Simulation summary

We ran r2SCAN+rVV10 on sodium rhenium bromide (Na3ReBr8) in C222 and found that its magnetisation μ0M is 0.066 T and its spin polarization P at the Fermi energy is 99 %.
We ran r²SCAN on intermetallic Zr3NbV8 in R3m and found that its magnetisation μ0M is 0.17 T and its spin polarization P at the Fermi energy is -10 %.
We ran r2SCAN+U on Eu2FeSbO7 in Imma and found that its magnetisation μ0M is 1.01 T.
When Ag3PuI2Cl6 in C2/m is calculated with r2SCAN+U, the magnetisation μ0M is 0.10 T and the spin polarization P at the Fermi energy is 44 %.
We ran r²SCAN on intermetallic Sc6AlSn2 in P-62m and found that its magnetisation μ0M is 0.28 T and its spin polarization P at the Fermi energy is 90 %.
We ran r2SCAN+U on FrEuW2O8 in C2/c and found that its magnetisation μ0M is 0.41 T.
We ran r²SCAN on chromium rhodium telluride (Cr2RhTe4) in Fdd2 and found that its magnetisation μ0M is 0.48 T and its spin polarization P at the Fermi energy is 95 %.
When Y5Mg4Au in P4/mmm is calculated with r²SCAN, the magnetisation μ0M is 0.034 T and the spin polarization P at the Fermi energy is 2 %.
We ran r²SCAN on EuZnGeS4 in Fddd and found that its magnetisation μ0M is 0.26 T and its spin polarization P at the Fermi energy is 19 %.
When Cu3Mn3Te2O16 in Cm is calculated with r2SCAN+U, the magnetisation μ0M is 0.087 T and the spin polarization P at the Fermi energy is 100 %.
When intermetallic Co3Pt5 in Cmmm is calculated with r²SCAN, the magnetisation μ0M is 0.85 T and the spin polarization P at the Fermi energy is -42 %.
We ran r²SCAN on intermetallic CoPd2Pt2 in I4/mmm and found that its magnetisation μ0M is 0.54 T and its spin polarization P at the Fermi energy is -49 %.